First-principles data

According to r2SCAN, Ru2ZrP2 in I4/mmm, No. 139 has a Zr 4d partial density of states at the Fermi level per eV per Zr atom of 0.59, a Ru 4d partial density of states at the Fermi level per eV per Ru atom of 0.36 and a P 3p partial density of states at the Fermi level per eV per P atom of 0.087.

According to r2SCAN, monoclinic double perovskite TaHoSr2O6 has a second-order elastic constant C46 of 6.0 GPa.

At the r2SCAN+U level, Gd2W2O7 in I41/a shows an effective mass of electrons in the (001) plane of 1.5 mₑ and a me*[001] of 2.3 mₑ.

According to r2SCAN+rVV10, C20H22N4O6 in P-1, No. 2 has a second-order elastic constant C45 of 2.3 GPa, a second-order elastic constant C46 of 1.7 GPa and a second-order elastic constant C56 of 0.6 GPa.